Simulation summary

When C₁₄H₁₀Al₂Cl₄O₄ (space group P1̄, triclinic) is calculated with r2SCAN+D3(BJ), the lowest q = 0 optical phonon frequency ν_opt (minus sign if imaginary) is 38.99 cm^-1.